MnCl$_2$(10$\bar{1}$4) facet, top Mn atom (originally bonded to 5 Cl) carrying 2 C2H5 (the surface has 2 Cl fewer), cell area 1.58 nm²; r2SCAN+rVV10 (remark: a state may be metastable); Bader charge of the Mn atom 1.27 e; total Bader charge of the ligands -1.11 e; outward displacement of the Mn atom 0.13 Å; length of the Mn atom's shortest bond to the surface 2.51 Å; number of the Mn atom's remaining bonds to the surface 2